Simulation summary

TaSi3C2Ge2 (Pm), +1.6% [100] uniaxial strain
functional: PW91
DOS within ~0.2 eV of EF: 0.176 states/eV per atom

Na3Ag2 (P4/mmm), at 4 GPa
functional: GGA-PBEsol
DOS within ~0.2 eV of EF: 0.265 states/eV per atom

TaWSe4 (P-6m2)
functional: LDA
DOS within ~0.2 eV of EF: 0.426 states/eV per atom

CaLa2HfZn4 (R-3m)
functional: GGA-PBEsol
DOS within ~0.2 eV of EF: 0.959 states/eV per atom

4H-Cu
functional: TPSS
DOS within ~0.2 eV of EF: 0.305 states/eV per atom
avg. Fermi velocity vF: 9.877 10⁵ m/s

Hf3V2N5 (R-3m), +3% (0001) biaxial strain, out-of-plane dimension fixed
functional: rev-vdW-DF2
DOS within ~0.2 eV of EF: 0.548 states/eV per atom

ordered Cs0.5Li0.5Au (P4/mmm), at a pressure of 2 GPa
functional: PW91
remark: doubtful
DOS within ~0.2 eV of EF: 0.113 states/eV per atom

Mn3Co3GaGe (P4mm), +2% uniaxial strain along [001], other dimensions held
functional: GGA-PBEsol
DOS within ~0.2 eV of EF: 0.914 states/eV per atom
electron spin polarization in an energy window around EF: 3.12 %
largest on-site spin moment: 2.277 Bohr magnetons
uniaxial stress σ (positive in tension): 3.766 GPa

TiPdSi2 (P2_1/m), at a pressure of 3 GPa
functional: optB88-vdW
DOS within ~0.2 eV of EF: 0.348 states/eV per atom

VSe2, nanosheet, biaxially strained in plane by +0.5%
functional: GGA-PBE
remark: not the ground state; doubtful
DOS within ~0.2 eV of EF: 0.489 states/eV per atom
electron spin polarization in an energy window around EF: -10.13 %
largest on-site spin moment: 0.718 Bohr magnetons

ordered NbS0.5Se1.5 (P3m1)
functional: vdW-DF-C09
DOS within ~0.2 eV of EF: 0.886 states/eV per atom

CuSb2Au (Cmmm), at the lattice parameters of AgSb2Au
functional: LDA (VWN)
DOS within ~0.2 eV of EF: 0.407 states/eV per atom
avg. Fermi velocity vF: 11.52 10⁵ m/s

SbNbTe4 (Cmmm)
functional: GGA-PBE
DOS within ~0.2 eV of EF: 0.476 states/eV per atom

YSc2Al2As5 (R3m)
functional: r²SCAN
DOS within ~0.2 eV of EF: 0.130 states/eV per atom

InAgTe2 (P-42_1m), +4.5% isotropic strain within the (100) plane
functional: revTPSS
remark: doubtful
DOS within ~0.2 eV of EF: 0.242 states/eV per atom

Ag3Li3Sn2 (Pmm2), at the lattice parameters of Ag3Zn3Sn2
functional: PBE+SOC
remark: doubtful
DOS within ~0.2 eV of EF: 0.346 states/eV per atom

WSe3 (P4/nmm)
functional: GGA-PBE
remark: doubtful: it relaxed to a cell whose proportions differ from the given one's by over 8%
DOS within ~0.2 eV of EF: 0.298 states/eV per atom
C11: 66.32 GPa
C12: 40.61 GPa
C13: 1.30 GPa
C33: 3.63 GPa
C44: -0.78 GPa

Ge2SbGaTe5 (P3m1), -4.5% (0001) biaxial strain, out-of-plane dimension fixed
functional: GGA-PBE
remark: doubtful
DOS within ~0.2 eV of EF: 0.338 states/eV per atom

MgZrBi2 (R-3m), -0.5% [0001] uniaxial strain
functional: GGA-PBEsol
DOS within ~0.2 eV of EF: 0.420 states/eV per atom
avg. Fermi velocity vF: 4.959 10⁵ m/s
elastic strain energy: 0.055 meV per atom
uniaxial stress σ (positive in tension): -0.232 GPa

La2CCl (R-3m)
functional: PBE+D3(BJ)
DOS within ~0.2 eV of EF: 0.355 states/eV per atom
avg. Fermi velocity vF: 5.437 10⁵ m/s

ZrPd4AuZn2 (R-3m), at a pressure of 5 GPa
functional: r²SCAN
DOS within ~0.2 eV of EF: 0.513 states/eV per atom

HfMoCN (P3m1)
functional: GGA-PBEsol
DOS within ~0.2 eV of EF: 0.355 states/eV per atom
avg. Fermi velocity vF: 3.973 10⁵ m/s

TiSe2, nanosheet
functional: r2SCAN+SOC
DOS within ~0.2 eV of EF: 0.176 states/eV per atom

Mo2CSi (R-3m)
functional: GGA-PBEsol
DOS within ~0.2 eV of EF: 0.728 states/eV per atom
avg. Fermi velocity vF: 4.113 10⁵ m/s

RuCoSi4 (R-3m)
functional: GGA-PBEsol
DOS within ~0.2 eV of EF: 0.356 states/eV per atom

BaPb (Cmcm), -0.8% isotropic strain within the (001) plane
functional: GGA-PBE
DOS within ~0.2 eV of EF: 0.413 states/eV per atom

Na2NiGeO4 (P-3m1)
functional: GGA-PBE
DOS within ~0.2 eV of EF: 0.506 states/eV per atom
electron spin polarization in an energy window around EF: 28.93 %
largest on-site spin moment: 0.669 Bohr magnetons

ordered Cd0.5Zn0.5Te (R-3m)
functional: GGA-PBE
DOS within ~0.2 eV of EF: 0.468 states/eV per atom
avg. Fermi velocity vF: 5.420 10⁵ m/s

GaAlPSb (R3m)
functional: GGA-PBEsol
DOS within ~0.2 eV of EF: 0.039 states/eV per atom

SmO (P6_3/mmc), at a pressure of 12 GPa
functional: GGA-PBE
DOS within ~0.2 eV of EF: 2.914 states/eV per atom
avg. Fermi velocity vF: 0.400 10⁵ m/s
electron spin polarization in an energy window around EF: 97.80 %
largest on-site spin moment: 5.470 Bohr magnetons
ΔH relative to the NaCl-type structure: 218.8 meV per atom

Ru2PtNi (P4mm), -1.2% isotropic strain within the (001) plane
functional: GGA-PBE
DOS within ~0.2 eV of EF: 1.202 states/eV per atom
avg. Fermi velocity vF: 3.788 10⁵ m/s
elastic strain energy: 5.223 meV per atom
direction-averaged in-plane stress σip (positive for tension): -5.238 GPa

Sc2VN3 (P-3m1), +3.6% [11-20] uniaxial strain
functional: r²SCAN
DOS within ~0.2 eV of EF: 0.281 states/eV per atom